## tetragonal Rb2CuAuCl6(100) surface (space group No. 139), t_film = 14.0 Å
HSE06 results
electron affinity χ: 5.0 eV

## orthorhombic Y6Rh5Pd (space group No. 65), neutral Rh-site vacancy (site 2 of 3), 36-atom simulation cell, with respect to the elemental phases
PET-OMat-S (machine-learned potential) results
E_form: 1.6 eV

## Bi2CN17 (space group P1), far pair
LDA results
total magnetic moment per cell: 2 μ_B
maximum spin magnetic moment on a single atom: 0.305 μ_B

## tetragonal Nb5Pd2(100) surface (space group No. 139), t_film = 6.6 Å
rev-vdW-DF2 results
E_vac − EF: 4.0 eV

## trigonal SrLaPt2P2 (space group No. 164)
HSE06 results
density of states within about 0.2 eV of the Fermi energy: 0.171 states/eV per atom

## rhombohedral Cd5SSeTe3 (space group No. 160)
PET-OMat-S (machine-learned potential) results
polycrystalline shear modulus in the Voigt-Reuss-Hill approximation: 14.14 GPa
modulus of elasticity (Hill average): 37.80 GPa
elastic stiffness constant C11: 60.71 GPa
elastic stiffness constant C12: 28.35 GPa
elastic stiffness constant C13: 25.14 GPa
elastic stiffness constant C33: 67.61 GPa

## BaAlSnH, (11-20) slab, ~11 Å thick, indexed on the ordered crystal's axes, outermost H replaced by Cl
HSE06 results
electron affinity χ: 3.5 eV

## hexagonal Li3Ba3SbBi2 (space group No. 189)
MACE-MPA-0 (machine-learned potential) results
polycrystalline shear modulus in the Voigt-Reuss-Hill approximation: 15.96 GPa
modulus of elasticity (Hill average): 39.53 GPa
elastic stiffness constant C11: 39.35 GPa
elastic stiffness constant C12: 16.73 GPa
elastic stiffness constant C13: 15.97 GPa
elastic stiffness constant C33: 51.82 GPa

## rhombohedral CsRb2Ag3As2 (space group No. 166)
r2SCAN results
polycrystalline shear modulus in the Voigt-Reuss-Hill approximation: 11.14 GPa
modulus of elasticity (Hill average): 28.86 GPa
elastic stiffness constant C11: 37.41 GPa
elastic stiffness constant C12: 12.69 GPa
elastic stiffness constant C13: 17.67 GPa
elastic stiffness constant C33: 42.27 GPa

## MnFeSi4 (space group P4/mmm), Pb substituting for Si (next to 4 Mn and 1 Si), 1 in 36
MS0 results
remark: doubtful
total magnetic moment per cell: 8.025 μ_B

## monoclinic InGaAl4P2Sb4 (space group No. 8)
HSE06 results
volume: 27 Å³/atom

## Te2As2S (space group R-3m), sheet, 1 layer
HSE06+D3 results
energy of cleavage: 0.3 J m-2